Within HSE, the (110) surface of BiTeS (C2/m) (16.4 Å film) is found to have a vacuum work function of 4.4 eV.
Within SCAN+rVV10, Co$_4$Pd$_3$Ni$_3$ (No. 156) (remark: doubtful: it includes the strain energy of another functional's geometry) is found to have a ΔH$_f$ of 0.1 eV atom⁻¹.